Simulation summary

## loss of one Cl atom from adsorbed Zn(C2H5)Cl to the Ir(111) surface, leaving Zn(C2H5)* and Cl*
optB88-vdW//rev-vdW-DF2 results
remark: this method puts whole depositions too far uphill; a bond is so stretched that an adsorbate may be little more than its pieces
energy of reaction with all species adsorbed separately: -0.13 eV

## Y,Ta-codoped polar orthorhombic Hf0.5Zr0.5O2 (Pca2₁) with 12.5% Y and 12.5% Ta on the cation sites, stress-free, one quasi-random Hf12Zr12Y4Ta4O64 cell, single domain, axis 1 the long one and 3 along the polarization as counted from fluorite
r2SCAN results
remark: not checked against measurements
elastic stiffness C11: 319 GPa
elastic stiffness C22: 380 GPa
elastic stiffness C33: 370 GPa
elastic stiffness C23: 122 GPa
elastic stiffness C13: 91 GPa
elastic stiffness C12: 123 GPa

## polar orthorhombic (Pca21) ZrO2 with S on 3.12% of the anion sites, stress-free, Zr32O62S2 cell
LDA results
remark: not checked against measurements
Hill-averaged bulk modulus: 213 GPa
VRH shear modulus: 101 GPa

## H interstitial in amorphous In-Ga-O (In:Ga = 1:2), mean over sites
HISS results
remark: a learned potential made the glass; not checked against measurements; in r2SCAN it would probably ionise first at some sites; a larger cell would probably lower r2SCAN's barrier at most sites
min. single-hop energy barrier for hydroxyl formation from H bound to metal, charge state -1: 1.44 eV

## zircon-type HfSiO4, O-site vacancy (VO), charge -1, spin 1/2, about Cs symmetry
PBEsol on HSE06 geometries results
remark: this charge is never the stable one
combined contribution of all hafnium atoms to the net spin magnetisation: 0.61 electrons
combined contribution of all oxygen atoms to the net spin magnetisation: 0.27 electrons
combined contribution of all silicon atoms to the net spin magnetisation: 0.12 electrons

## TiO2 (anatase, (101) surface, no adsorbates), ordered monolayer of the sulfonic acid C4H10O3S (R-SO3H → RSO3* + H*, R = butyl, H* on a surface anion), 5.17 molecules per nm², 2 per cell
BEEF-vdW on rev-vdW-DF2 geometries results
remark: not checked against measurements
grafting energy per molecule from the vapour onto the ungrafted surface (favourable when negative): -1.16 eV

## removal of one neutral chlorine atom from Si2H5Cl⁺ in vacuum to leave Si2H5⁺, parent molecule: chlorodisilane
ωB97M-V//ωB97X-D3(BJ) results
remark: not checked against measurements
energy of dissociation at 0 K: 2.53 eV

## reaction Zr(N(CH3)2)3* → Zr(N(CH3)2)2* + N(CH3)2* on Si-terminated ZrSi2(021) (axes c < a < b)
RPBE//rev-vdW-DF2 results
remark: this method puts whole depositions too far uphill
energy of reaction with all species adsorbed separately: -0.57 eV

## pristine W(100), one impact of a neutral 15 eV He atom, incident along the normal, on a line that passes 0.70 Å from W at the top and 1.64 Å from W 1.5 Å below the top, slab at 0 K, depths below the host's highest atom, negative above it
r²SCAN molecular dynamics results
remark: one trajectory, not a mean
rise in potential energy 0.5 fs into the simulation: 0.02 eV
rise in potential energy 2.9 fs into the simulation: 0.09 eV
rise in potential energy 5.3 fs into the simulation: 0.23 eV
rise in potential energy 7.8 fs into the simulation: 1.25 eV
rise in potential energy 10.6 fs into the simulation: 9.97 eV
rise in potential energy 11.1 fs into the simulation: 10.00 eV

## rutile (100) TiO2/GeO2 SL, 2 and 1 cation planes in turn, stress-free, space group Pnnm
r²SCAN+rVV10 results
remark: not checked against measurements
theoretical bandgap energy: 2.06 eV

## CHCHCHCCO adsorbed on Cu(111)
rev-vdW-DF2 results
adsorbate net charge from Bader charge analysis: -0.80 e
adsorbate-induced work function change, one adsorbate per 0.9 nm²: -0.44 eV
highest harmonic vibrational frequency of the adsorbate: 3036 cm-1

## pristine Ru(0001), reaction Hf(NEtMe)4 → Hf(NEtMe)3* + NEtMe* (Hf(NEtMe)4 = tetrakis(ethylmethylamido)hafnium) at a full inhibitor layer of butanal (bound by butanal → C4H7O* + ½ H2; 3.8 per nm²), 1.57 nm² cell, gas at 10 Pa
transition-state theory on optB88-vdW//r²SCAN+rVV10 results
remark: not checked against measurements; from a constrained structure, not a true saddle; the final products' energy is unknown; the inhibitors move aside, over an unknown barrier; with estimated vibrations
log10 of the net turnover frequency in s⁻¹ at 150 °C, neglecting competing reactions: -25.0
log10 of the net turnover frequency in s⁻¹ at 250 °C, neglecting competing reactions: -21.6
log10 of the net turnover frequency in s⁻¹ at 350 °C, neglecting competing reactions: -19.2

## ScAl7N8 (space group Cm), B interstitial (B_i), an ordered alloy
r2SCAN results
remark: the spin is unsure; a lower state may be missing
number of unpaired electrons per defect of charge +3: 0.0
number of unpaired electrons per defect of charge +2: 1
number of unpaired electrons per defect of charge +1: 0.0
number of unpaired electrons per defect of charge -1: 2
number of unpaired electrons per defect of charge -2: 1
number of unpaired electrons per defect of charge -3: 0.0

## unsupported defect-free monolayer hexagonal BN carrying a single argon atom
transition-state theory on HSE06-D3(BJ) on r²SCAN+rVV10 geometries results
remark: not checked against measurements; bonds of the sheet break open; rough, by a factor of ten or more; no tunnelling
log10(k/s⁻¹) for crossing the permeation barrier, per pore, from the gas at 1 bar and 25 °C: -230.0
log10(k/s⁻¹) for crossing the permeation barrier, per pore, from the gas at 1 bar and 400 °C: -98.6

## amorphous InGaZnO4 (cooled at 270 K/ps), O atom (bonded to 1 In and 2 Zn; to 2 In and 1 Zn without the defect; 2.15 Å from the defect) at an O vacancy (charge +2; the missing O was bonded to 2 In and 1 Zn; nearest metals Zn at 2.0 Å, In at 2.5 Å, In at 2.6 Å, Zn at 2.8 Å and Zn at 3.0 Å)
r2SCAN results
remark: not checked against measurements; a learned potential made the glass; includes a lasting rearrangement of the glass; without the cell's charged background, about 0.2 eV higher per unit of positive charge; with the core hole its sign may differ
initial-state chemical shift of the O 1s binding energy from its mean in the defect-free film: -0.39 eV
ΔEB(O 1s, initial state) with respect to the same site in the defect-free cell: -0.26 eV

## nitrogen vacancy near the interface of (1-100)-oriented GaN with SiO2, 0.6 Å into the GaN from interface 2, at a site bonded to 3 Ga + 1 Si
HSE06 results
remark: one site in one model; the defect moves or rebonds away from this site
net spin moment of the cell at charge +1: 0.00 Bohr magnetons
minimum Si-Ga distance across the vacancy (q = +1): 2.97 Å